Simulation summary

PW91 gives NaZn₂ (space group P6/mmm) (remark: doubtful) a ⟨v_F⟩ of 9.112 10⁵ m/s.
LAK gives PdPtAsI (space group P3m1) (remark: doubtful) a ⟨v_F⟩ of 3.262 10⁵ m/s.
r2SCAN meta-GGA predicts that MoAg (space group Cmmm) (remark: doubtful) has a ⟨v_F⟩ of 5.390 10⁵ m/s.
PBE+D3(BJ) predicts that Se (space group Pmc2₁) (under 1.5 GPa) (remark: doubtful) has a ⟨v_F⟩ of 11.69 10⁵ m/s.
revPBE predicts that SiGe (space group Fm-3m) (on the lattice of SiSn) (remark: doubtful) has a ⟨v_F⟩ of 13.03 10⁵ m/s.
GGA-PBEsol gives double hexagonal close-packed Mg (remark: doubtful) a ⟨v_F⟩ of 8.739 10⁵ m/s.
r2SCAN meta-GGA gives AuIn (space group Cmmm) (under 6 GPa) (remark: doubtful) a ⟨v_F⟩ of 13.87 10⁵ m/s.
GGA-PBE gives ordered MnS₀.₅Te₀.₅ (space group R-3m) a ⟨v_F⟩ of 2.365 10⁵ m/s and a highest spin magnetic moment among all atomic sites of 3.616 μB.
MS2 gives InS (space group P6₃/mmc) (remark: doubtful) a ⟨v_F⟩ of 7.285 10⁵ m/s.
DFT-LDA predicts that moncheite (PtTe₂) (under 3 GPa) (remark: doubtful) has a ⟨v_F⟩ of 6.071 10⁵ m/s.
r2SCAN meta-GGA predicts that B2 AuZn (space group Pm-3m) (remark: doubtful) has a ⟨v_F⟩ of 15.50 10⁵ m/s.
GGA-PBEsol predicts that AuZr2 (space group I4/mmm) (on the lattice of CuZr2) has a ⟨v_F⟩ of 4.728 10⁵ m/s.
WC+SOC predicts that B2 NiAl (remark: doubtful) has a ⟨v_F⟩ of 7.133 10⁵ m/s.
DFT-LDA predicts that As (space group Pm-3m) has a ⟨v_F⟩ of 16.92 10⁵ m/s.
DFT-LDA gives Li₂InSn (space group Fm-3m) (under 4 GPa) (remark: doubtful) a ⟨v_F⟩ of 11.68 10⁵ m/s.
GGA-PBEsol predicts that γ-TiCu (remark: doubtful) has a ⟨v_F⟩ of 3.935 10⁵ m/s.